DD-PBE0 on HSE06 geometries gives an arsenic-on-gallium antisite defect neighboring substitutional tellurium on the arsenic site in zincblende gallium arsenide (charge 0, spin 1/2, about C3v symmetry, nucleus: As with 3 As at 2.51 Å, part of the defect and with the most spin) a ⁷⁵As NQCC of -199 MHz and a Voronoi atomic spin population ρ of 0.319 electrons.